{"compound": "chalcopyrite SnBeAs2", "system": "neutral As vacancy (V_As), supercell of 32 atoms", "method": "r²SCAN", "net spin magnetisation per cell [μ_B]": 0.992, "max. atomic spin moment ms [μ_B]": 0.096}
{"compound": "tetragonal Cr3W2Ta3N4", "space_group": "P4mm", "method": "PBE", "DOS near EF (about ±0.4 eV) [states/eV per atom]": 0.383}
{"compound": "HfZrGeSiO8", "space_group": "I-4", "method": "LDA", "calculated E_gap [eV]": 4.11}
{"compound": "trigonal Zn5CdS6", "space_group": "P3m1", "system": "Br replacing S (Br_S) (site 1 of 6), site fraction 1/18", "method": "PBEsol", "remark": "doubtful", "energy of substitution [eV]": 1.63}
{"compound": "MgScB4", "space_group": "Pmmm", "system": "neutral B interstitial, 24-atom cell, from the pure elements", "method": "LDA", "remark": "doubtful: it includes the strain energy of another functional's geometry", "E_form [eV]": 3.23}
{"compound": "yellow thallium monoiodide", "system": "freestanding sheet, 1-layer", "measured": "TlI (Cmcm): ionisation energy = 5.6 eV (photoelectric emission)", "method": "rev-vdW-DF2", "ionization energy [eV]": 5.38}
{"compound": "monoclinic VBiP2Br2", "space_group": "Pm", "method": "PBE+D3(BJ)", "calculated E_gap [eV]": 0.00}
{"compound": "trigonal GaBP2", "space_group": "P3m1", "method": "WC", "calculated E_gap [eV]": 0.33}